DFT (PBEsol) run on In₃AlN₄ (space group P3m1, No. 156), (112̄0)-oriented surface, 3.4 Å film finished: γ_surf = 1.2 J/m^2
DFT (PBEsol) run on In2SeS (space group Pmn21), (100) surface, 6.1 Å film finished: γ_surf = 0.6 J/m^2
DFT (PBE) run on MnP-type nickel germanide, (0 0 1)-oriented surface, 5.7 Å film (remark: doubtful: it includes the strain energy of another functional's geometry) finished: γ_surf = 1.3 J/m^2
r2SCAN+rVV10 run on half-Heusler niobium iron antimonide, (1 1 0)-oriented surface, 8.4 Å film (remark: doubtful) finished: γ_surf = 2.4 J/m^2
BKS (force field) run on stishovite (silicon dioxide), (1 0 0)-oriented surface, 4.2 Å film finished: γ_surf = 2.9 J/m^2; vs experiment: SiO2 (amorphous): mean surface energy 0.259 J/m² (296 K, heat of solution)
MACE-MPA-0 (machine-learned potential) run on PtNi2 (space group P21/m), (010) surface, 5.3 Å film finished: γ_surf = 2.1 J/m^2
DFT (PBEsol) run on delta-titanium dihydride (space group Fm3̄m, No. 225), (1 1 0)-oriented surface, 14.1 Å film (remark: doubtful: it includes the strain energy of another functional's geometry) finished: γ_surf = 1.9 J/m^2
DFT (r2SCAN) run on Mn2B (space group I4/mcm), (101) surface, 6.4 Å film (remark: doubtful: it includes the strain energy of another functional's geometry) finished: γ_surf = 3.8 J/m^2
SevenNet-0 (machine-learned potential) run on Zn₂AsBr (space group R3m, No. 160), (112̄0)-oriented surface, 8.1 Å film finished: γ_surf = 0.1 J/m^2
DFT (PBEsol) run on TlGaTe₂ (thallium gallium telluride) (space group I4/mcm, No. 140), (1 0 1)-oriented surface, 5.3 Å film finished: γ_surf = 0.2 J/m^2
PET-OMat-S (machine-learned potential) run on wurtzite boron nitride, (112̄0)-oriented surface, 8.9 Å film finished: γ_surf = 2.3 J/m^2
DFT (PBEsol) run on Ni₃In₂Bi₂ (space group C2/m, No. 12), (0 0 1)-oriented surface, 5.1 Å film finished: γ_surf = 0.8 J/m^2
DFT (PBEsol) run on HgZnS₂ (space group R3m, No. 160), (112̄0)-oriented surface, 5.9 Å film finished: γ_surf = 0.4 J/m^2
RPBE run on NaFeO₂ (sodium ferrite) (space group R3̄m, No. 166), (112̄0)-oriented surface, 5.7 Å film (remark: doubtful: it includes the strain energy of another functional's geometry) finished: γ_surf = 0.6 J/m^2
PET-MAD-S 1.6 (machine-learned potential) run on TaHgS₂ (space group R3̄m, No. 166), (112̄0)-oriented surface, 5.0 Å film finished: γ_surf = 0.6 J/m^2
SevenNet-0 (machine-learned potential) run on delta-Pd₂Al₃, (0001)-oriented surface, 5.2 Å film finished: γ_surf = 1.2 J/m^2
DFT (PBE) run on Li₂SiO₃ (lithium metasilicate) (space group Cmc2₁, No. 36), (1 1 0)-oriented surface, 4.6 Å film (remark: doubtful: it includes the strain energy of another functional's geometry) finished: γ_surf = 1.5 J/m^2
PET-MAD-S 1.6 (machine-learned potential) run on InGa₅As₆ (space group Cm, No. 8), (0 1 0)-oriented surface, 18.2 Å film finished: γ_surf = 0.6 J/m^2
DFT (PBEsol) run on fluorite-type SrCl2 (space group Fm-3m), (110) surface, 22.0 Å film finished: γ_surf = 0.3 J/m^2
MEAM (force field) run on TiNiAl₄ (space group Amm2, No. 38), (0 1 0)-oriented surface, 5.9 Å film finished: γ_surf = 1.4 J/m^2
CHGNet 0.3.0 (machine-learned potential) run on MnP-type PdGe (space group Pnma), (010) surface, 5.4 Å film finished: γ_surf = 0.6 J/m^2
MACE-MPA-0+D3(BJ) (machine-learned potential) run on sinoite (disilicon dinitride oxide), (0 1 0)-oriented surface, 11.1 Å film finished: γ_surf = 2.2 J/m^2
DFT (PBE) run on Mg₄ZnO₅ (space group C2/m, No. 12), (1 0 0)-oriented surface, 17.2 Å film (remark: doubtful: it includes the strain energy of another functional's geometry) finished: γ_surf = 3.0 J/m^2
DFT (PBEsol) run on In₄AlSb₅ (space group Imm2, No. 44), (1 0 0)-oriented surface, 4.6 Å film finished: γ_surf = 0.4 J/m^2